NaCrSe2 (R-3m), (11-20) surface, 7.4 Å film / PBEsol0 / magnetic moment per atom: 0.75 μ_B/atom
In2CTe (R3m), neutral In vacancy (3-fold site), under -1% of biaxial strain in the (0001) plane (on the ordered crystal's own axes), 28-atom cell, from the pure elements / PBE+D3 / formation enthalpy: 3.36 eV
Al2Ga3As5 (Cm), Sn substituting for Al (site 2 of 2), 1 in 6 / DFT (r2SCAN) (remark: doubtful: it includes the strain energy of another functional's geometry) / substitution energy E_sub: 1.98 eV
Mo3WS8, two-dimensional crystal / DFT (PBE) / CBM depth below vacuum: 4.11 eV
GaBP2 (P3m1, #156), Ge at the Ga position, on 1 of 9 sublattice sites / DFT (PBEsol) / substitution energy E_sub: 1.12 eV
NiCuAl (Cm), (010) surface, 6.8 Å film / DFT (r2SCAN) / workfunction: 4.41 eV
In2PAs(11-20) surface (P3m1, #156), film thickness 8.6 Å / WC / CBM depth below vacuum: 3.96 eV
3C-SiC (F-43m), (110) surface, 6.2 Å film, hydrogen-capped / PBE+D3 / calculated direct band gap: 2.457 eV; vs experimental value: bulk SiC (cubic, F-43m): smallest direct gap 6.0 eV (300 K)
RhB (P63/mmc), (10-10) surface, 8.7 Å film / DFT (PBEsol) / workfunction: 4.45 eV
LuGaO3 (R3c) / MACE-MPA-0+D3(BJ) (machine-learned potential) / V/N: 11.3 Å³/atom
CdO (Fm-3m), (110) surface, 6.7 Å film / DFT (PBEsol) / average nearest-neighbor distance: 2.238 angstrom / vertical distance between the film's topmost and bottommost nuclei: 4.808 angstrom / smallest interatomic separation: 2.229 angstrom
Cu2InAlO4 (C2/m, #12) / DFT (PBEsol) / formation energy: -1.60 eV atom⁻¹